Simulation summary

| compound | system | functional | remark | result |
|---|---|---|---|---|
| oxygen-vacancy–fluorine complex near the interface of an amorphous La₂O₃ film on amorphous SiO₂ | 0.5 Å into the amorphous La2O3 from interface 1 | HSE06 hybrid DFT | one site in one model; includes a wider rearrangement of the stack; not checked against measurements | Eb (positive if bound) vs. interstitial F 4.8 Å into amorphous SiO₂, EF at the conduction band minimum of amorphous La₂O₃ 1.19 eV |
| N on O's site near the interface of amorphous Al2O3 on amorphous In3GaZn2O8 | 6.9 Å into the amorphous In3GaZn2O8 from interface 1, at a site bonded to 1 Ga + 1 In + 2 Zn | HISS | one site in one model; a metastable level in HSE06; includes a wider rearrangement of the stack; not converged with the cell's size; its depth differs with its charge; the same calculation in HSE06 missed its lab check | (+5/+4) charge transition level above the VBM of amorphous In₃GaZn₂O₈ 2.09 eV; (+4/+3) charge transition level above the VBM of amorphous In₃GaZn₂O₈ 1.99 eV |
| Si dangling bond (backed by three N) after F addition, near the interface of Si₃N₄ on the polar faces of Al₀.₂₅Ga₀.₇₅N | 5.1 Å into the amorphous Si3N4 from interface 2, the N face, (000-1), of Al0.25Ga0.75N against Si3N4 | r2SCAN meta-GGA | one site in one model; the site was built around H, so may be tight; a lower structure may be missing; not checked against measurements | detachment energy of fluorine as a free atom, with the charge state staying at 0 6.69 eV; F binding energy Eb (free-atom reference, EF at the Al₀.₂₅Ga₀.₇₅N VBM, positive = bound) 5.47 eV; binding energy relative to an isolated F atom with the Fermi level at midgap of Al₀.₂₅Ga₀.₇₅N (positive = bound) 6.69 eV; binding energy relative to an isolated F atom with the Fermi level at the conduction band minimum of Al₀.₂₅Ga₀.₇₅N (positive = bound) 6.44 eV |
| Si dangling bond (backed by three O) with added NH2 near the interface of SiO2 on Si0.75Ge0.25(110) strained to Si | 4.3 Å into the amorphous SiO2 from interface 2 | HSE06 hybrid DFT | one site in one model; the site was built around H, so may be tight; a lower structure may be missing; not checked against measurements | passivation reaction energy (negative if exothermic) exchanging atoms with N₂ molecules and H₂ molecules at a Fermi level at mid-gap of Si₀.₇₅Ge₀.₂₅ -3.32 eV; passivation reaction energy (negative if exothermic) from NH₃, releasing 1/2 H₂, Fermi level at mid-gap of Si₀.₇₅Ge₀.₂₅ -2.21 eV |